Compound, Space group, Method, Remark, ΔE_mix vs. I4/m Sr2TiSnO6 and I4/m Ba2TiSnO6 [meV per atom]
BaSrTiSnO6, "I-4, no. 82", revPBE, doubtful: the cell and its end members may not have kept one structure, 8.924